Simulation summary

Compound  Space group  Case  Functional  Remark  Surface formation energy [J m⁻²]
rhombohedral LaGaO3  R-3c  (11-20) surface, 8.4 Å film  revPBE+D3(BJ)  doubtful: it includes the strain energy of another functional's geometry  1.46
Zr2N  P42/mnm  (100) surface, 8.1 Å film  SevenNet-0 (machine-learned potential)  -  1.69
NbO$_2$  C2/m, no. 12  (001) facet, 18.9 Å thick film  DFT (PBEsol)  -  1.01
TiPtSi2  Pmn21  (010) surface, 5.5 Å film  PET-OMat-S (machine-learned potential)  -  1.54